DFT results

r²SCAN run on Ir3Lu2Si5 in Ibam, orthorhombic finished: bulk modulus B_0 = 181 GPa
r²SCAN run on Al2Au4InLa in R-3m, rhombohedral finished: mean Bader charge on lanthanum atoms = 1.71 e, mean Bader charge on gold atoms = -1.46 e, mean Bader charge on indium atoms = 0.68 e, mean Bader charge on aluminum atoms = 1.73 e
r2SCAN+rVV10 run on In2S3SeZn in P1, triclinic finished: CBM effective mass = 0.21 m₀
r²SCAN run on Al6Cu5Y3 in Pmmn, orthorhombic finished: atomic volume = 17 Å³ per atom
r²SCAN run on Au5In in C2/m, monoclinic finished: formation energy per atom = -0.1 eV per atom
r2SCAN+U+rVV10 run on C4H16Mn2N2O14P2 in P21/c, monoclinic finished: Neel temperature = 3.9 K, mean-field transition temperature T_MF = 9.4 K, Θ_CW = -9.2 K, magnon bandwidth W = 0.90 meV, maximum magnon velocity = 0.42 km/s, minimum spin-wave velocity = 0.27 km/s
r²SCAN run on BaCuMg2S4 in Cmcm, orthorhombic finished: reflectance (λ = 450 nm) = 14 %, reflectance (λ = 550 nm) = 10 %, reflectance (λ = 633 nm) = 12 %, reflectance (λ = 650 nm) = 13 %
r2SCAN+SOC run on C11H7ClN4O in P-1, triclinic finished: spin splitting of the valence band = 0.00 meV, VB spin-splitting coefficient α = 0.00 eV Å, magnitude of the conduction-band spin splitting = 0.00 meV, conduction-band spin-splitting coefficient α = 0.00 eV Å
r2SCAN+rVV10 run on AgCdCl3 in C2/m, monoclinic finished: hole eff. mass (b direction) = 3.8 m₀, hole effective mass at 7° from the normal to the ab plane = 9.7 m₀
r2SCAN+rVV10 run on Rb2RuI2Cl4 in C2/m finished: energy above hull (E_hull) = 25 meV per atom, cohesion energy = 3.14 eV per atom, ρ_calc = 3.98 g cm⁻³, SOC-corrected formation energy = -1.306 eV per atom
r2SCAN+U run on FeGaO6Ru in P-31c, trigonal finished: bulk modulus B_0 = 192 GPa
r²SCAN run on CeKNO in R3m, rhombohedral finished: nearest-neighbour Ce–N distance = 2.31 Å, nearest-neighbour Ce–O distance = 2.39 Å, nearest-neighbour K–O distance = 2.93 Å
r2SCAN+U run on LiY2CrO6 in P21/c finished: magnetisation μ_0M = 0.11 T
r²SCAN run on Ga7Ir5Y6 in P63/mcm, hexagonal finished: 4p orbital population per Ga atom (occupied states) = 2.3, band center ε_4p − E_F of occupied Ga states = -3.13 eV
r2SCAN+rVV10 run on K4PaPu3Te8 in R-3m, rhombohedral finished: mean Bader charge on potassium atoms = 0.79 e, mean Bader charge on protactinium atoms = 1.92 e, mean Bader charge on plutonium atoms = 1.56 e, mean Bader charge on tellurium atoms = -1.22 e
r2SCAN+SOC run on Ba2Mg2Sb3 in C2/m finished: r2SCAN+SOC band gap = 0.47 eV